Simulation summary

In5K3Se8 in P422 / r2SCAN+rVV10 / selenium electric field gradient (V_zz): -21.6 ×10²¹ V/m² / asymmetry parameter η of the Se EFG tensor: 0.43
Sn2InY in P4/mmm / r²SCAN / yttrium electric field gradient (V_zz): -0.40 ×10²¹ V/m² / asymmetry parameter η of the Y EFG tensor: 0.00 / indium electric field gradient (V_zz): 8.50 ×10²¹ V/m² / asymmetry parameter η of the In EFG tensor: 0.00 / In NQCC (absolute value): 159 MHz / highest NQR transition frequency for In: 26.5 MHz